Formula; Space group; System; Method; Remark; N(E) within ~0.4 eV of EF [states/eV per atom]
Co4ZnGa3; P4/mmm; neutral Zn vacancy, 32-atom cell; DFT-PBEsol; doubtful: the average over energy may be far from the value at the Fermi level itself, and can even change the other way; 0.773